{"formula": "Ba2CoGa", "sg": "R3m", "case": "+1% uniaxial strain along [11-20]", "xc": "r2SCAN", "remark": "doubtful", "Fermi velocity averaged over the Fermi surface [10⁵ m/s]": 1.937}
{"formula": "AlTe", "sg": "R3m", "case": "at 3 GPa", "xc": "r2SCAN+D3(BJ)", "cell volume per atom [Å³ per atom]": 28.5}